Computed values

| Compound | Symmetry | Functional | Real part of the dielectric function at 633 nm | Absorptive part ε_2 of the complex permittivity for 633 nm light |
|---|---|---|---|---|
| ordered YGa0.2Al0.8 | P4/mmm | r²SCAN | -1.7 | 32 |